Computed values

PBEsol on HSE06 geometries run on c-Si, substitutional vanadium dopant, charge -1, spin 1, about Td symmetry, nucleus: Si with 4 Si at 2.35 to 2.36 Å, 5.95 Å from the atom with the most spin, mean of 12 alike (remark: the isotropic part lacks core polarization) finished: ²⁹Si Fermi contact term = 1.51 MHz, silicon-29 dipolar hyperfine coupling constant (A∥ − A_iso)/2 = 0.08 MHz
optB88-vdW//rev-vdW-DF2 run on CH3Cl adsorbed on the Rh(111) surface (remark: the same calculation in rev-vdW-DF2 missed its lab check on binding energies) finished: adsorption free energy in the harmonic approximation at 200 °C and 10 Pa = 0.46 eV, adsorption free energy in the harmonic approximation at 300 °C and 10 Pa = 0.67 eV, adsorption free energy in the harmonic approximation at 400 °C and 10 Pa = 0.88 eV
HISS run on wurtzite GaN (P63mc), Tc on Ga's site, net spin 1 μB at charge +1 and 0 μB at charge 0 (remark: such values missed their lab check) finished: E_rel (q = +1, from the q = 0 geometry) = 0.57 eV, HR factor, q = +1, starting at the q = 0 geometry = 8.9, ħΩ (charge +1, +1/0 configuration coordinate) = 58 meV, E_rel (q = 0, from the q = +1 geometry) = 0.56 eV, HR factor, q = 0, starting at the q = +1 geometry = 9.0, ħΩ (charge 0, +1/0 configuration coordinate) = 57 meV
rev-vdW-DF2//r2SCAN+rVV10 run on bare molybdenum(110), reaction MoO2Cl2 → MoO2Cl* + Cl* at a full inhibitor layer of ethanol (bound by EtOH → C2H5O* + ½ H2; 5.9 per nm²), less one molecule per cell,, 1.54 nm² cell (remark: not checked against measurements; the reference layer relaxed to a lower form) finished: ΔE, separated reactants → adsorbed products = -3.88 eV
rev-vdW-DF2 run on the reaction NHN* → NH* + N* on Ru(10-15) (remark: not checked against measurements) finished: surface reaction energy ΔE, each adsorbate in its own cell = -1.22 eV
rev-vdW-DF2//r2SCAN+rVV10 run on methylated a-SiO2 (SiOCH model) with 2.8 Si-CH3 and 1.4 OH per nm², MoCl5 adsorbed on a full inhibitor layer of (dimethylamino)trimethylsilane (bound by SiMe3(NMe2) + H* → SiC3H9* + C2H7N; 0.7 per nm²), 1.45 nm² cell (remark: not checked against measurements; one patch of a glass that a learned potential made; the slab may have a lower form) finished: ΔE_ads for the molecularly adsorbed state (negative = stable) = -0.48 eV
r2SCAN run on Ir (Fm-3m), extrinsic stacking fault on (111) (remark: rough) finished: excess volume per unit fault area, ΔV/A = 0.01 Å
HSE06 ΔSCF on r2SCAN+rVV10 geometries run on pristine AlN (10-10) facet, surface Al atom (bonded to 3 N, and to O of the adsorbate; 0.1 Å below the adsorbate-free surface's top heavy atom) beside intact adsorbed EtOH, coverage 1.08 per nm² (remark: its lab check passed, but had no case like this; at best metastable, as a reacted form is lower) finished: aluminum 2p3/2 core-electron binding energy shift (ΔCEBE) from the same level in the substrate = 0.66 eV
B2GP-PLYP-D3(BJ)//ωB97X-D3(BJ) run on gas-phase dissociative ionization e⁻ + AlH(NMe3) → AlH⁺ + NMe3 + 2 e⁻ (remark: not checked against measurements) finished: thermochemical onset at 0 K = 8.83 eV
harmonic transition-state theory on RPBE//rev-vdW-DF2 run on the reaction CFO* → CF* + O* on Cu(111) finished: log10 k_fwd (s⁻¹) at 200 °C = -13.1, log10 k_fwd (s⁻¹) at 300 °C = -8.7, log10 k_fwd (s⁻¹) at 400 °C = -5.6, log10 of the backward rate constant in site⁻¹ s⁻¹ at 300 °C and unit coverages = 5.5
PBEsol ΔSCF on r2SCAN geometries run on HfZrO4 (Pc), Si on Hf's site next to interstitial O, polar orthorhombic phase, Hf and Zr in alternate (001) planes, charge -2, on the O site with 2 Hf at 2.04 to 2.13 Å and 1 Zr at 2.17 Å and the O site with 2 Zr at 2.03 to 2.16 Å and 1 Hf at 2.13 Å, atom: Si with 4 O at 1.66 to 1.70 Å, part of the defect (remark: such values missed their lab check; the frozen core may make Si's shifts 10 to 20% too large) finished: Si 2p core-level binding energy shift relative to substitutional Si on the Hf site in charge state 0 = -0.58 eV
r2SCAN on r2SCAN+rVV10 geometries run on β-Si3N4(0001) surface with 6.0 NH2 and 6.0 NH groups per nm², Cl atom (bonded to Al; one of 3 alike) of intact adsorbed AlCl3, coverage 0.67 per nm² finished: Cl Bader charge (ground state) = -0.82 e, Bader charge on core-ionised Cl, counting the hole's positive charge = 0.01 e, extra electrons in the adsorbate's Bader volumes with the core hole relative to the ground state (overestimate of charge transfer) = 0.09, range of initial-state Cl 2p3/2 core-level shifts among like atoms (max − min) = 0.16 eV
scalar-relativistic CCSD(T) run on free pair of neutral antimony and bismuth atoms, lowest electronic state found, relative to the separate atoms (remark: not checked against measurements; lacks spin-orbit coupling, which matters here) finished: V(r = 1.2 Å) = 156.5 eV, V(r = 1.3 Å) = 102.3 eV, V(r = 1.4 Å) = 67.38 eV, V(r = 1.5 Å) = 44.47 eV, V(r = 1.6 Å) = 29.10 eV, V(r = 1.8 Å) = 11.41 eV
rev-vdW-DF2//r2SCAN+rVV10 run on Mo(CO)6/bixbyite-Y2O3(111) (clean surface), coverage 0.52 per nm², intact (remark: not checked against measurements) finished: adsorption energy, defined as E(adsorbate/surface) − E(surface) − E(free adsorbate) = -1.69 eV
scalar-relativistic r2SCAN run on free pair of neutral titanium and rubidium atoms, lowest electronic state found finished: HOMO energy at 0.25 Å = -1.82 eV, HOMO energy at 0.3 Å = -3.15 eV, HOMO energy at 0.35 Å = -3.32 eV, HOMO energy at 0.4 Å = -2.33 eV, HOMO energy at 0.45 Å = -2.35 eV, HOMO energy at 0.5 Å = -2.44 eV
r2SCAN run on an O vacancy with added F near the interface of amorphous HfO2 on amorphous InGaZnO4, 0.8 Å into the amorphous InGaZnO4 from interface 1 (remark: one site in one model; includes a wider rearrangement of the stack; not checked against measurements) finished: energy gain on capture of a free F atom (positive if bound) without change of the charge state +1 = 6.23 eV
ωB97X-D3(BJ) run on gaseous SeHF⁻, doublet, anion of: fluorohydridoselenium finished: Hirshfeld charge q(Se) = -0.44 e, Hirshfeld charge q(H) = -0.01 e, Hirshfeld charge q(F) = -0.55 e, unpaired spin population on selenium from Hirshfeld analysis = 0.71, unpaired spin population on hydrogen from Hirshfeld analysis = 0.02, unpaired spin population on fluorine from Hirshfeld analysis = 0.27
HSE06 run on monoclinic ZrO2 (P21/c), Cu-for-Zr substitution (CuZr), charge +2, spin 3/2, about C1 symmetry, nucleus: O with 3 Zr at 2.19 to 2.27 Å, 6.23 Å from the atom with the most spin (remark: a lower, rearranged state exists; the ground state is unsure) finished: integrated p spin density inside the atomic PAW sphere = 0.651 electrons
CCSD(T)//ωB97X-D3(BJ) run on the gas-phase dissociative ionization e⁻ + WF5Cl → WF4Cl + F⁺ + 2 e⁻ (remark: not checked against measurements; some of this molecule's thresholds have a large triples correction) finished: thermochemical onset at 0 K = 21.95 eV
ωB97M-V//ωB97X-D3(BJ) run on the gas-phase dissociative ionization e⁻ + Ni(CO)3(SMe2) → Ni(CO)2(SMe2) + CO⁺ + 2 e⁻ (remark: not checked against measurements) finished: thermochemical onset at 0 K = 15.16 eV
r2SCAN+rVV10 run on bare cobalt(0001), reaction MoCp2H2 → MoH(C5H5)2* + H* (MoCp2H2 = bis(cyclopentadienyl)dihydridomolybdenum), 0.84 nm² cell finished: QTAIM charge of the reacting Co atom at the transition state = -0.05 e, QTAIM charge of the reacting Mo atom at the transition state = 1.19 e, QTAIM charge of the reacting H atom at the transition state = -0.32 e
ωB97X-D3(BJ) run on gaseous Co(SiH3)(CO)3⁻, doublet, anion of: tricarbonyl(silyl)cobalt finished: d(Co–Si) = 2.269 Å, centre-to-ligand Co–C distance = 1.766 Å, C–Co–C angle = 120 °, C–Co–Si angle = 90 °
DD-RSH-CAM run on cubic BAs (F-43m), W interstitial (W_i) (remark: a lower state may be missing; spin-orbit coupling matters here, and is left out; less sure for a partly filled d or f shell; this method missed its lab check) finished: (+/0) defect level above the top of the valence band = 0.65 eV, (+/0) defect level below the bottom of the conduction band = 1.14 eV
LAK run on tetragonal La2MgNi2 (P4/mbm), r2SCAN structure finished: ⟨v_F⟩ = 3.87 ×10⁵ m/s
rev-vdW-DF2 run on loss of one H atom from adsorbed C2H5 to the surface, forming CH3CH* and H*, on Si-terminated NbSi2(10-12) finished: d_TS(C-H), breaking bond = 1.65 Å, magnitude of the imaginary frequency at the transition state in the rigid-slab approximation = 1042 cm^-1, net adsorbate charge at the transition state from Bader analysis = -1.03 e, ZPE(TS) − ZPE(reactant state) = -0.14 eV
ωB97X-D3(BJ) run on gaseous GaF3(OMe2)⁻, doublet, in loosely held pieces, anion of: (dimethyl ether)trifluorogallium finished: zero-point energy = 2.350 eV
LAK + Boltzmann transport with a constant mean free path run on Pt2Mo-type VNi2, r2SCAN structure, axes a < b < c (remark: the same calculation in r2SCAN missed its lab check; a component's sign depends on the scattering that is assumed; so anisotropic that a polycrystal's value can lie far from the mean) finished: ordinary Hall coefficient R_0 at 295 K in a weak field parallel to a (negative for electron-like carriers) = 0.527 ×10⁻¹⁰ m³/C, ordinary R_H (B ∥ b, B → 0, 295 K) = -0.249 ×10⁻¹⁰ m³/C, R_H (ordinary, B → 0, B ∥ c, T = 295 K, negative if electron-like) = 0.750 ×10⁻¹⁰ m³/C, ordinary ⟨R_H⟩ (295 K, B → 0, orientation average) = 0.342 ×10⁻¹⁰ m³/C
ωB97M-V//ωB97X-D3(BJ) run on gas-phase DEA reaction AlHCl + e⁻ → AlH⁻ + Cl (remark: not checked against measurements) finished: thermochemical onset at 0 K = 3.47 eV
r2SCAN-D4//ωB97X-D3(BJ) run on gas-phase dissociation MoCl(NCMe) → MoCl + MeCN, NCMe: acetonitrile (remark: not checked against measurements; a ground state's spin is unsure) finished: dissociation energy at 0 K = 1.53 eV
LAK on r2SCAN geometries run on amorphous 1:3:2 indium-gallium-zinc oxide, O atom (neighbours Ga at 1.84 Å (which has 3 O), Ga at 1.88 Å (4 O), Zn at 2.02 Å (4 O); 3.26 Å from the defect) at an O vacancy holding one H (charge 0; as H on metal; the missing O was bonded to 2 Ga and 1 Zn; nearest metals Zn at 1.4 Å, Ga at 1.9 Å, Ga at 2.3 Å, Zn at 3.1 Å and Zn at 3.7 Å) (remark: a learned potential made the glass; this form is never the stable one in HSE06) finished: spin-up minus spin-down s-electron count in the atomic PAW sphere = 0.004 electrons, p component of the local spin magnetization in the PAW sphere = 0.056 electrons
rev-vdW-DF2 run on IrCl2(ad) + H(ad) → IrCl(ad) + HCl(ad) on IrSi(011) (Si termination, b < a < c) finished: d_TS(Ir-Cl), breaking bond = 3.58 Å, Cl–H distance in the transition state, forming bond = 1.51 Å, magnitude of the imaginary frequency at the transition state in the rigid-slab approximation = 376 cm^-1, net adsorbate charge at the transition state from Bader analysis = -1.09 e, ZPE(TS) − ZPE(reactant state) = -0.09 eV
HSE06 run on CsHg2 (Imma), r2SCAN structure, axes a < b < c finished: ballistic conductance per unit area across the (001) plane = 0.224 ×10¹⁵ S/m², ballistic conductance per unit area across the (100) plane = 0.291 ×10¹⁵ S/m², ballistic conductance per unit area across the (010) plane = 0.241 ×10¹⁵ S/m², ballistic conductance per unit area across the (110) plane = 0.277 ×10¹⁵ S/m², ballistic conductance per unit area across the (101) plane = 0.262 ×10¹⁵ S/m², ballistic conductance per unit area across the (011) plane = 0.232 ×10¹⁵ S/m²